Simulation summary

ZrFeSi2 (Cmce) by DFT-r2SCAN -> enthalpy of formation -0.61 eV/atom
O5Pb3 (Cmce) by DFT-r2SCAN -> enthalpy of formation -1.00 eV/atom
Cd31O16RuTe16 (C2) by DFT-r2SCAN -> enthalpy of formation -0.75 eV/atom
MgN2Zr (R-3m) by DFT-HSE06 -> enthalpy of formation -1.48 eV/atom
chalcopyrite N2NaP by DFT-r2SCAN -> enthalpy of formation -0.80 eV/atom
Pd2Ta5 (I4/mmm) by DFT-r2SCAN -> enthalpy of formation -0.08 eV/atom
O6ReSb (P21/m) by r²SCAN+rVV10 -> enthalpy of formation -1.55 eV/atom
Pb15Te16Zn (Im-3m) by DFT-HSE06 -> enthalpy of formation -0.44 eV/atom
MoPb31Se32 (I4/mmm) by r²SCAN+rVV10 -> enthalpy of formation -0.63 eV/atom
HfSe4Te (P2/m) by r²SCAN+D4 -> enthalpy of formation -0.76 eV/atom
Au5Mn2 (C2/m) by DFT-r2SCAN -> enthalpy of formation -0.26 eV/atom
LaO4Y (Cm) by r²SCAN+rVV10 -> enthalpy of formation -3.22 eV/atom